Crystal  Symmetry  Method  Result
Fe2NiPd9  P4/mmm  r2SCAN + spin-orbit coupling  iron orbital moment m_orb for S ∥ c 0.061 Bohr magnetons; m_L(Fe) with spins along the a direction 0.062 Bohr magnetons
ScCrP  #189  r2SCAN + spin-orbit coupling  chromium orbital moment m_orb for S ∥ c -0.006 Bohr magnetons; orbital magnetic moment of chromium with spins along the b axis -0.007 Bohr magnetons
Hf2Fe3Si4  #64  r2SCAN + spin-orbit coupling  m_L(Hf) with spins along the a direction -0.006 Bohr magnetons; hafnium orbital moment m_orb for S ∥ c -0.007 Bohr magnetons
Mo2Mn3Ni  #194  r2SCAN + spin-orbit coupling  manganese orbital moment m_orb for S ∥ c 0.008 Bohr magnetons; orbital magnetic moment of molybdenum with spins along [1 0.63 0] -0.002 Bohr magnetons; orbital magnetic moment of manganese with spins along [1 0.63 0] 0.014 Bohr magnetons
AlSnIrO6  #163  r2SCAN + spin-orbit coupling  oxygen orbital moment m_orb for S ∥ c 0.015 Bohr magnetons; m_orb(O) for M ∥ [1 −1 0] 0.015 Bohr magnetons
Sr2MnTiO6  #123  r2SCAN + spin-orbit coupling  manganese orbital moment m_orb for S ∥ c -0.016 Bohr magnetons; m_L(Mn) with spins along the a direction -0.014 Bohr magnetons
CrNiIr6  #123  r2SCAN + spin-orbit coupling  nickel orbital moment m_orb for S ∥ c 0.016 Bohr magnetons; m_L(Ni) with spins along the a direction 0.018 Bohr magnetons
La3Mn4Sn4  #71  r2SCAN + spin-orbit coupling  manganese orbital moment m_orb for S ∥ c 0.009 Bohr magnetons; orbital magnetic moment of manganese with spins along the b axis 0.011 Bohr magnetons
ScTi2Fe9  #166  r2SCAN + spin-orbit coupling  titanium orbital moment m_orb for S ∥ c -0.020 Bohr magnetons; m_L(Ti) with spins along the a direction -0.018 Bohr magnetons
Eu(SCN)2  C2/c  r2SCAN + spin-orbit coupling  m_orb(Eu) for M ∥ [103] -0.026 Bohr magnetons; orbital magnetic moment of europium with spins along the b axis -0.026 Bohr magnetons
Fe4Ir  #87  r2SCAN + spin-orbit coupling  iron orbital moment m_orb for S ∥ c 0.082 Bohr magnetons; iridium orbital moment m_orb for S ∥ c 0.071 Bohr magnetons; m_L(Fe) with spins along the a direction 0.074 Bohr magnetons; m_L(Ir) with spins along the a direction 0.071 Bohr magnetons
CaMnAs2  P4/nmm  r2SCAN + spin-orbit coupling  manganese orbital moment m_orb for S ∥ c 0.018 Bohr magnetons; m_L(Mn) with spins along the a direction 0.016 Bohr magnetons
FeRh3Ga2  P-3m1  r2SCAN + spin-orbit coupling  iron orbital moment m_orb for S ∥ c 0.055 Bohr magnetons; m_L(Fe) with spins along the a direction 0.060 Bohr magnetons
RhPt2Cu  R-3m  r2SCAN + spin-orbit coupling  rhodium orbital moment m_orb for S ∥ c 0.029 Bohr magnetons; platinum orbital moment m_orb for S ∥ c 0.023 Bohr magnetons; m_L(Rh) with spins along the a direction 0.025 Bohr magnetons; m_L(Pt) with spins along the a direction 0.039 Bohr magnetons
Ca2MnPd3Ge4  P-4m2  r2SCAN + spin-orbit coupling  manganese orbital moment m_orb for S ∥ c 0.009 Bohr magnetons; m_L(Mn) with spins along the a direction 0.011 Bohr magnetons
SrZnMnF6  #149  r2SCAN + spin-orbit coupling  manganese orbital moment m_orb for S ∥ c 0.002 Bohr magnetons; m_orb(Mn) for M ∥ [1 −1 0] 0.002 Bohr magnetons